| formula | space group | system | functional | remark | result |
|---|---|---|---|---|---|
| diamond cubic Si | No. 227 | tellurium–tin complex (Te_{Si}–Sn_{Si}), charge +2, atom: Te with 3 Si at 2.60 Å and 1 Sn at 2.83 Å, part of the defect | r²SCAN ΔSCF | such values missed their lab check, which had only other elements; one k-point can split like atoms by about 0.3 eV | Te 3d core-level shift with respect to Te_Si in the +2 charge state -0.21 eV; initial-state component of the Te 3d XPS chemical shift, referenced to tellurium substituting for silicon in the +2 charge state -0.22 eV; final-state component of the Te 3d CLS (vs. Te_Si with q = +2) 0.01 eV |
| bare tungsten(110) | - | reaction Hf(NMe2)4 → Hf(NMe2)3* + NMe2* (Hf(NMe2)4 = tetrakis(dimethylamido)hafnium) at a full inhibitor layer of butylphosphonic acid (bound by BuPO3H2 → PC4H10O3* + ½ H2; 5.4 per nm²), less one molecule per cell,, 1.48 nm² periodic slab, gas held at 10 Pa | transition-state theory on optB88-vdW//r²SCAN+rVV10 | not checked against measurements; from a constrained structure, not a true saddle; the final products' energy is unknown; the inhibitors move aside, over an unknown barrier; the reference layer relaxed to a lower form; with estimated vibrations | log10 of the site-normalised net rate (s⁻¹) at 150 °C, parallel reactions not considered -100.6; log10 of the site-normalised net rate (s⁻¹) at 250 °C, parallel reactions not considered -82.7; log10 of the site-normalised net rate (s⁻¹) at 350 °C, parallel reactions not considered -70.5 |
| H-transfer step from adsorbed SiH2N(CH3)2 to the Mo(321) surface, SiH2N(CH3)2* → SiHN(CH3)2* + H* | - | - | RPBE//rev-vdW-DF2 | not checked against measurements | reaction energy E_rxn, non-interacting separate adsorbates -0.57 eV |
| LaPtSi2 | No. 63 | r2SCAN-optimized geometry with lattice parameters c < a < b | r²SCAN + Boltzmann transport with a constant relaxation time | this method missed its lab check on Hall coefficients for a constant mean free path; so anisotropic that a polycrystal's value can lie far from the mean | normal Hall coefficient at 295 K (low field along a, negative for n-type conduction) 3.15 ×10⁻¹⁰ m³/C; weak-field ordinary Hall coefficient at 295 K with the magnetic field along the b axis 1.20 ×10⁻¹⁰ m³/C; low-field ordinary Hall coefficient R_H at 295 K for B ∥ c 3.13 ×10⁻¹⁰ m³/C; orientationally averaged weak-field ordinary Hall coefficient at 295 K 2.49 ×10⁻¹⁰ m³/C |
| gaseous TaBr4⁻ | - | triplet, anion of: tantalum tetrabromide | ωB97X-D3(BJ) | - | zero-point vibrational energy (ZPVE) 0.073 eV; lowest harmonic frequency 28 1/cm; highest vibrational frequency in the harmonic approximation 247 1/cm |
| the reaction Al(C2H5)2(Cp)* → Al(C2H5)2* + (Cp)* on Al/Rh-terminated RhAl(110) | - | - | r²SCAN+rVV10//rev-vdW-DF2 | this method puts whole depositions too far uphill | reaction energy E_rxn, non-interacting separate adsorbates 0.19 eV |
| reaction Co(tmeda)Cl2* → Co(CH3N(CH2)CH2CH2N(CH3)CH3)Cl2* + H* on Si-terminated CoSi2(111) | - | tmeda: tetramethylethylenediamine | RPBE//rev-vdW-DF2 | - | reaction barrier measured from the adsorbed reactant 1.21 eV; transition-state energy relative to the gas-phase reactant 0.88 eV |
| transition state (TS) of WF6(g) + cyclo[NHSiH2NHSiH2](g) → W(NHSiH2NHSiH2F)F5(g) | - | singlet path; second reactant: a molecular model of a silazane ring of two Si; surface modeled: silicon nitride | ωB97X-D3(BJ) | - | breaking W–F bond length 2.06 Å; Mayer bond order (MBO) of the W–F bond being broken 0.56; breaking Si–N bond length 1.90 Å; Mayer bond order (MBO) of the Si–N bond being broken 0.74; interatomic distance R(W-N) of the incipient bond 2.14 Å; Mayer bond order between the bond-forming W and N atoms 0.69 |
| the reaction NiCl2* + H* → NiCl* + HCl* on Ni-terminated δ-Ni2Si(100) (axes b < a < c) | - | - | optB88-vdW//rev-vdW-DF2 | the same calculation in rev-vdW-DF2 missed its lab check; the saddle has no imaginary mode on a rigid slab | ΔE‡ from the separately adsorbed reactants 1.16 eV |
| Ta | No. 229 | O atoms randomly occupying interstitial sites, defect-to-lattice-site ratio 3.0:100 | GGA-PBEsol | - | g(E_F), electronic density of states per atom at the Fermi level 1.1 states/(eV atom) |
| gas-phase reaction GaEtCl2 → GaCl2 + Et | - | - | r²SCAN-D4//PBE0-D3(BJ) | not checked against measurements | bond dissociation energy at 298 K (as an enthalpy) 271.1 kJ mol⁻¹ |
| NiAl | No. 221 | Fe substituting for Ni at the (110) antiphase boundary, R = 1/2[1-11], after in-plane sliding away from the ideal structure | RPBE on r²SCAN geometries | not checked against measurements | E_seg at the site nearest the fault plane, negative for binding 0.159 eV; ΔE_seg (most favorable site near the fault, negative = segregation favored) 0.000 eV |
| H-transfer step from adsorbed CH3N(CH2)CH3 to the Ni(111) surface, CH3N(CH2)CH3* → CH3N(CH2)CH2* + H* | - | - | harmonic transition-state theory on RPBE//rev-vdW-DF2 | - | decadic logarithm of the forward rate coefficient in s⁻¹ at 200 °C 3.6; decadic logarithm of the forward rate coefficient in s⁻¹ at 300 °C 5.1; decadic logarithm of the forward rate coefficient in s⁻¹ at 400 °C 6.2; log10 of the reverse rate coefficient in s⁻¹ per surface site at 300 °C, for unit coverages of the reacting species 6.0 |
| an O vacancy holding two H in amorphous InGaZnO4 (cooled at 3 K/ps) | - | mean over sites | HISS + transition-state theory with r²SCAN prefactors | a learned potential made the glass; not checked against measurements; in r2SCAN it would probably ionise first at some sites | order of magnitude (log10) of the per-second rate of the lowest-barrier H hop among the metals at 100 °C, charge state 0 1.5; order of magnitude (log10) of the per-second rate of the lowest-barrier H hop among the metals at 250 °C, charge state 0 4.9; order of magnitude (log10) of the per-second rate of the lowest-barrier H hop among the metals at 400 °C, charge state 0 6.8 |
| Al(CH3)3 adsorbate on Ru(0001) | - | - | detailed balance with unit sticking on rev-vdW-DF2 | this method missed its lab check on binding energies; some starts fell apart, so it may be short-lived | log₁₀ of the desorption rate coefficient in s⁻¹ at 200 °C -1.2; log₁₀ of the desorption rate coefficient in s⁻¹ at 300 °C 2.2; log₁₀ of the desorption rate coefficient in s⁻¹ at 400 °C 4.5 |
| polar orthorhombic (Pca21) Hf0.5Zr0.5O2 with Fe on 18.8% of the cation sites and compensating vacancies on 4.69% of the O sites | - | stress-free, one quasi-random Hf13Zr13Fe6O61 cell | r²SCAN+rVV10 | - | O effective coordination number 3.3; average bond length of O 2.104 Å |